Calculated properties

Formula	Symmetry	Method	Average volume per atom [A^3/atom]
PtPd₈As₂	C2/m, no. 12	MACE-MPA-0 (machine-learned potential)	16
Cd₂GeSe₄	I4̄2m, no. 121	PBEsol	28
Hf₂NbWC₄	C2/m, no. 12	MACE-MPA-0 (machine-learned potential)	12
ordered GaP₀.₅As₀.₅	P2₁/m, no. 11	HSE06	22
CaPtGa₂	Cmcm, no. 63	r2SCAN	19
CdHgZn₆TeSe₇	Cm, no. 8	Stillinger-Weber (force field)	25
TiPd₂	I4/mmm, no. 139	PBEsol	15
Ag₃Cu₃Pt	Cmcm, no. 63	r2SCAN	15
ZrCoGe	Cmc2₁, no. 36	r2SCAN	16
Ga₄NPAs₂	I4̄2m, no. 121	PBEsol	19
Sr₂CaCu₃O₆	C2/m, no. 12	HSE12s+SOC	13
V₂PdAgS₄	P3̄m1, no. 164	PET-OMat-S (machine-learned potential)	17